trigonal tellurium in P3_121, (0001) surface, 11.9 Å thick film by SevenNet-l3i5 (machine-learned potential) → E_surf 0.2 J m-2
ZrSiC2 in R3m, (11-20) surface, 6.6 Å thick film by DFT (PBE) → E_surf 1.3 J m-2
Mo2WNb2 in C2/m, (100) surface, 13.0 Å thick film by revPBE (remark: doubtful: it includes the strain energy of another functional's geometry) → E_surf 2.5 J m-2
MnCa3O4 in C2/m, (010) surface, 5.0 Å thick film by MACE-MPA-0+D3(BJ) (machine-learned potential) → E_surf 1.8 J m-2
Fe2S3 in R-3c, (0001) surface, 4.6 Å film by DFT (PBE) (remark: doubtful) → E_surf 0.8 J m-2
cubic dilithium sulfide, (111) surface, 13.2 Å thick film by revPBE+D3(BJ) (remark: doubtful: it includes the strain energy of another functional's geometry) → E_surf 0.8 J m-2
AlGaAs2 in P-4m2, (100) surface, 6.1 Å film by DFT (PBE) → E_surf 0.7 J m-2
YMnAl in P4/nmm, (100) surface, 4.2 Å film by DFT-LDA (remark: doubtful: it includes the strain energy of another functional's geometry) → E_surf 1.6 J m-2
Ni4LuP2 in P4_2/mnm, (001) surface, 3.5 Å thick film by MACE-MPA-0 (machine-learned potential) → E_surf 1.7 J m-2
TiCo2Hg in Fm-3m, (110) surface, 4.3 Å film by r2SCAN meta-GGA → E_surf 1.6 J m-2
Mo2W in P-3m1, (10-10) surface, 7.6 Å thick film by DFT-LDA → E_surf 3.6 J m-2
hexagonal FeGe in P6/mmm, (10-10) surface, 15.8 Å film by DFT (PBE) → E_surf 1.3 J m-2
ordered MgS0.8Te0.2 in R-3m, (11-20) surface, 3.8 Å thick film by RPBE (remark: doubtful: it includes the strain energy of another functional's geometry) → E_surf 0.4 J m-2
MoRu in Pm-3m, (110) surface, 6.6 Å film by PET-OMat-S (machine-learned potential) → E_surf 2.0 J m-2
MnP-type nickel monogermanide, (001) surface, 8.8 Å thick film by MACE-MPA-0 (machine-learned potential) → E_surf 1.2 J m-2
NiPt2Co in Pmmm, (110) surface, 4.4 Å thick film by PET-OMat-S (machine-learned potential) → E_surf 1.7 J m-2
AlGa2AsSb2 in I-4m2, (100) surface, 8.0 Å thick film by PBE+D3(BJ) (remark: doubtful: it includes the strain energy of another functional's geometry) → E_surf 0.7 J m-2
Ga4Pt in Ccce, (110) surface, 7.6 Å thick film by PET-OMat-S (machine-learned potential) → E_surf 0.6 J m-2
PbTaSe2 in P-6m2, (11-20) surface, 6.8 Å thick film by PET-OMAD-S (machine-learned potential) → E_surf 0.9 J m-2
InBi in F-43m, (110) surface, 12.1 Å film by DFT (PBE) → E_surf 0.3 J m-2
zincblende cadmium(II) sulfide in F-43m, (110) surface, 4.2 Å thick film by DFT (PBE) → E_surf 0.3 J m-2
In2GaPAs2 in I-4m2, (100) surface, 4.2 Å thick film by PET-OMat-S (machine-learned potential) → E_surf 0.4 J m-2
FeCo in Cmmm, (010) surface, 10.0 Å thick film by EAM (force field) → E_surf 1.8 J m-2
AlZr2N3 in I4/mmm, (001) surface, 20.0 Å thick film by DFT (PBE) (remark: doubtful: it includes the strain energy of another functional's geometry) → E_surf 1.5 J m-2
t-zirconium oxide, (100) surface, 3.6 Å thick film by DFT-LDA (remark: doubtful: it includes the strain energy of another functional's geometry) → E_surf 1.2 J m-2 [measured: ZrO2 (tetragonal, P42/nmc): mean surface energy 0.9 J/m² (powder, nanostructure, surface enthalpy, nanocrystalline, area from XRD crystallite size, oxide melt solution calorimetry)]
MnP-type platinum monosilicide, (100) surface, 8.4 Å thick film by optB88-vdW (remark: doubtful: it includes the strain energy of another functional's geometry) → E_surf 1.7 J m-2
NiHI in P6_3/mmc, (11-20) surface, 11.1 Å thick film by DFT (PBE) → E_surf 0.3 J m-2
ordered Sc0.5In0.5N in P4/mmm, (110) surface, 6.8 Å thick film by DFT (PBEsol) → E_surf 1.1 J m-2
WMo2Si6 in C222, (001) surface, 19.7 Å film by revPBE (remark: doubtful: it includes the strain energy of another functional's geometry) → E_surf 1.9 J m-2
CdPb in R-3m, (11-20) surface, 8.5 Å film by MACE-MPA-0 (machine-learned potential) → E_surf 0.3 J m-2
RbO in Immm, (100) surface, 4.2 Å thick film by DFT (PBEsol) → E_surf 0.4 J m-2
Nb2Ta2BC in P-3m1, (10-10) surface, 5.4 Å thick film by PET-OMAD-S (machine-learned potential) → E_surf 2.5 J m-2